## K2Pd3S4 (space group Fmmm)
HSE results
calculated direct gap E_g^dir: 2.18 eV

## Pd2 Y1(110) surface (space group Imma)
r²SCAN results
vacuum work function: 3.6 eV

## La2 O9 Ti3 (space group P4/mmm)
r2SCAN+U results
total magnetic moment per atom: 0.0 μB/atom

## LiIrH8 (space group I-4)
r2SCAN+D4 results
volume: 9 Å^3/atom

## CdGeO₃ perovskite
r²SCAN results
total magnetic moment per atom: 0.0 μB/atom

## Cl3 H11 Si4 (space group P1)
r2SCAN+D4 results
total magnetic moment per atom: 0.0 μB/atom

## SrV2O6 (space group C2/m)
r²SCAN results
mass density: 3.43 g cm⁻³
signed distance to the hull of all other phases (positive above): 18 meV atom⁻¹
cohesive energy per atom: 5.93 eV per atom

## Hf7 O20 Sn3 (space group Pc), compare: mixture
PBEsol against the same mixture results
ΔE vs. competing-phase mixture (PBEsol): 34 meV atom⁻¹